Computed values

## Ca3Hf2Se7 (I4/mmm)
PET-OMat-S (machine-learned potential) results
remark: without LO-TO splitting
ω_max(Γ): 250 cm⁻¹